Computed values

HfPd<sub>2</sub>In intermetallic (No. 123), lead dopant on an indium site (Pb<sub>In</sub>), +1.6% biaxial strain in the (001) plane (indexed on the ordered cell), 1 in 8; DFT-HSE06; average DOS within approximately ±0.4 eV of the Fermi level 0.358 states/eV per atom